tetragonal Y-Pt-Ag compound Y₅Pt₂Ag in I4/mcm
functional: r²SCAN
formation enthalpy: -0.80 eV atom⁻¹